When a (100)-oriented surface of CdLiCsTe2 (I-4m2) (6.9 Å slab) is calculated with r²SCAN, the electron affinity is 2.8 eV.
When a (001)-oriented surface of GaScMg (Pnma) (16.6 Å slab) is calculated with PET-OMAD-S (machine-learned potential), the surface energy is 1.3 J/m².
When an Al atom occupying a Mg lattice site (Al_Mg) in Ga2TiMg (P4/mmm) (1 in every 8 substituted) is calculated with r²SCAN+D3(BJ)-ATM (remark: doubtful: it includes the strain energy of another functional's geometry), the substitution energy is -0.1 eV.
When the (11-20) surface of Lu2O2Se (P-3m1) (5.6 Å film) is calculated with TM (remark: doubtful: it includes the strain energy of another functional's geometry), the surface energy is 1.4 J/m².